DFT results

Formula & Space group & Case & Theory & Result \\
\hline
calcium gold arsenide CaAuAs & - & (11-20)-cut slab, about 11 Å thick (on the ordered crystal's own axes), with Sb for the outermost As & DFT (r2SCAN) & near-Fermi-level density of states (DOS, window half-width ≈ 0.2 eV) 0.275 states/eV per atom \\
yttrium indium phosphide Y2InP & R-3m, #166 & - & hybrid DFT (HSE06) & near-Fermi-level density of states (DOS, window half-width ≈ 0.4 eV) 0.374 states/eV per atom \\
Sb2Se2Te & R3m, #160 & Hg at the Sb position (Hg_Sb) (next to 3 Se and 3 Te), 1 in 14 & rVV10 & theoretical largest Eg near the Fermi energy 0.212 eV; theoretical energy gap between occupied and unoccupied states 0.000 eV \\
nickel gold indium antimonide Ni2AuInSb & P3m1, #156 & (11-20) slab, 8.5 Å film & r²SCAN+rVV10 & E_vac − EF 4.7 eV \\